Simulation summary

[r2SCAN+rVV10] orthorhombic (Pca2_1) Hf0.5Zr0.5O2(001) ferroelectric capacitor with W(110) electrodes at zero bias, 8 cation planes thick, ordered alloy, bcc W strained to fit the film, abrupt single-domain model, polarization counted from cubic fluorite, with 1/2 F added for each outermost cation at its top interface, polarized away from the top interface, at the interface that the polarization points away from (remark: not checked against measurements): interfacial O–W contact density (O in the film, W in the electrode) = 17.7 per nm², closest O(film)···W(electrode) contact = 2.00 Å, average contact length d_avg from oxygen in the film to tungsten in the electrode = 2.16 Å, interfacial F–W contact density (F in the film, W in the electrode) = 3.8 per nm², closest F(film)···W(electrode) contact = 2.16 Å, average contact length d_avg from fluorine in the film to tungsten in the electrode = 2.21 Å
[r2SCAN+rVV10] a shorted capacitor of polar (Pca21) Hf0.5Zr0.5O2 (001) on Ti-ended TiN(111) and under W(110), 8 cation planes thick, ordered alloy, rock-salt TiN and bcc W strained to fit the film, abrupt single-domain model, polarization counted from cubic fluorite, polarized away from the top interface, at the interface that the polarization points away from (remark: not checked against measurements; the film became distorted at an interface): interfacial O–W contact density (O in the film, W in the electrode) = 18.9 per nm², closest O(film)···W(electrode) contact = 2.08 Å, average contact length d_avg from oxygen in the film to tungsten in the electrode = 2.18 Å, interfacial Zr–W contact density (Zr in the film, W in the electrode) = 13.9 per nm², closest Zr(film)···W(electrode) contact = 2.91 Å, average contact length d_avg from zirconium in the film to tungsten in the electrode = 3.37 Å